Simulation summary

CuIrTi2Zr2 (#123), 1 + 1 superlattice / r2SCAN+SOC / energy of formation: -0.4 eV per atom
LaScPd2InGa (P2/c), 2 + 2 superlattice / r2SCAN / energy of formation: -0.9 eV per atom
Zn2AuCdY4 (#25), 1 + 1 superlattice / PBEsol / energy of formation: -0.5 eV per atom
IrTiZr (#74) / PET-OMat-S (machine-learned potential) / energy of formation: -0.8 eV per atom
A15 Nb3Ge / MS-B86bl / energy of formation: -0.3 eV per atom
ordered Sn0.5Ge0.5O2 (#65) / r2SCAN / energy of formation: -1.8 eV per atom
AlScCu2O4 (#166), 1 + 1 superlattice / MS2 / energy of formation: -2.3 eV per atom
SnIrSe (#14) / r2SCAN+SOC / energy of formation: -0.4 eV per atom
LiRuNiGa (F-43m) / PBEsol / energy of formation: -0.1 eV per atom
YSi2 (P6/mmm) / mBEEF (remark: doubtful: it includes the strain energy of another functional's geometry) / energy of formation: -0.5 eV per atom
Au2Ti (#139) / optPBE-vdW / energy of formation: -0.4 eV per atom
CsRb3Pt2Bi2Sb2 (Cm), 2 + 2 superlattice / HSE06 / energy of formation: -0.5 eV per atom
Sc4BC (#74), 1 + 1 superlattice / r2SCAN / energy of formation: -0.4 eV per atom
Zn2RbCsSb2 (#164) / SCAN+rVV10 (remark: doubtful: it includes the strain energy of another functional's geometry) / energy of formation: -0.4 eV per atom
SnAlAg2Co4 (#123), 1 + 1 superlattice / LDA (remark: doubtful) / energy of formation: 0.1 eV per atom
InRu2W (#225) / r2SCAN+rVV10 (remark: doubtful: it includes the strain energy of another functional's geometry) / energy of formation: 0.1 eV per atom
RhRuHf2 (#123), 4 + 4 superlattice / PET-OMat-S (machine-learned potential) / energy of formation: -0.8 eV per atom
CoWTaTi (#216) / r2SCAN+rVV10 / energy of formation: -0.1 eV per atom
Au4TiCu (Amm2), 1 + 1 superlattice / PBEsol / energy of formation: -0.2 eV per atom
LiMgIr4Sn4 (Pmm2), 1 + 1 superlattice / MACE-MPA-0 (machine-learned potential) / energy of formation: -0.3 eV per atom
Fe2CoPt (I4/mmm) / BEEF-vdW / energy of formation: -0.1 eV per atom
LiNbO3-type SnZnO3 / HSE06 / energy of formation: -1.6 eV per atom
In2Mg4Rh3Pt3 (#123), 1 + 1 superlattice / PET-OMat-S (machine-learned potential) / energy of formation: -0.6 eV per atom
ScLuSe4 (#129), 2 + 2 superlattice / HSE06 (remark: doubtful: it includes the strain energy of another functional's geometry) / energy of formation: -1.5 eV per atom